Calculated properties

1. a free-standing (-111) film of 2 cation layers cut from monoclinic (P21/c) HfO2, with 4 H2O taken up on each face per 44 Å² cell: PBEsol on r2SCAN+rVV10 geometries (remark: the same calculation in r2SCAN+rVV10 missed its lab check) γ_surf (mean of both faces, relative to the crystal and free H2O at 0 K) -0.51 J m⁻², binding energy per adsorbed H2O relative to the pristine film (negative for favorable binding) -1.129 eV
2. free-standing (101) slab of tetragonal (P42/nmc) ZrO2 with 2 cation layers, indexed on a 3.6 × 3.6 × 5.2 Å cell, with 4 H2O taken up on each face per 45 Å² cell: r2SCAN on r2SCAN+rVV10 geometries (remark: the same calculation in r2SCAN+rVV10 missed its lab check) γ_surf (mean of both faces, relative to the crystal and free H2O at 0 K) -0.35 J m⁻², binding energy per adsorbed H2O relative to the pristine film (negative for favorable binding) -1.088 eV
3. unsupported (110) nanosheet comprising 8 cationic layers of orthorhombic Pca21-Hf0.5Zr0.5O2, polar axis c, Hf and Zr in alternate planes, with 4 H2O taken up on each face per 37 Å² cell: LDA on r2SCAN+rVV10 geometries (remark: the same calculation in r2SCAN+rVV10 missed its lab check) γ_surf (mean of both faces, relative to the crystal and free H2O at 0 K) -1.18 J m⁻², binding energy per adsorbed H2O relative to the pristine film (negative for favorable binding) -1.702 eV